Simulation summary

In substituting for P near the pseudomorphic In0.5Ga0.5As/InP(001) interface (in InP, 8.1 Å from interface 1, bonded to 4 In atoms) was studied in HSE06 (remark: one site in one model; this method missed its lab check), where its Fermi contact coupling of 115In at the atom carrying the most spin, charge state 0 equals -143.2 MHz. Within HSE06, an As vacancy with 2 added F near the interface of Al2O3 on As-terminated In0.5Ga0.5As(001) (in the In0.5Ga0.5As, 1.1 Å away from interface 1 with Al2O3, top (001) face, arsenic termination) (remark: one site in one model; this method missed its lab check) is found to have a Fermi contact coupling of 115In at the atom carrying the most spin, charge state 0 of 4881.0 MHz.